First-principles data

compound  symmetry  case  theory  E(ε) − E(0) [meV per atom]  average in-plane stress (tensile positive) [GPa]
InGaS$_2$  P$\bar{6}$m2  +2.25% (0001) biaxial strain, out-of-plane dimension fixed  DFT (LDA)  8.640  2.601
ilmenite-type MnSnO3  R-3  +3% biaxial strain in the (0001) plane, other dimensions held  MACE-MPA-0 (machine-learned potential)  26.62  10.52